DFT results

## model SiOCH: methylated a-SiO$_{2}$, 2.8 Si-CH$_{3}$ nm⁻², 1.4 OH nm⁻², reaction C2H3O2* + H2 → AcOH + H* at a full inhibitor layer of acetic acid (bound by AcOH + OH* → C2H3O2* + H2O; 0.7 per nm²), 1.45 nm² periodic slab, gas held at 10 Pa
transition-state theory on HSE06-D3(BJ)//r2SCAN+rVV10 results
remark: r2SCAN+rVV10 missed its lab check on layers' densities and losses; one patch of a glass that a learned potential made; the slab may have a lower form
E$_{a}$(from adsorbed state, 250 °C) in the Arrhenius rate law: 1.46 eV
log10 of the first-order rate constant for reaction of the adsorbed species, in s⁻¹, at 250 °C: -4.5
log10 of the reverse rate constant in s⁻¹ at 250 °C: 4.2
k$_{B}$ T² d ln k$_{des}$/dT for the gaseous product at 250 °C: 0.34 eV
log10[k$_{des}$(product) (s⁻¹)] at 250 °C: 12.8
log10 of the fraction of impinging molecules that react at 250 °C: -16.9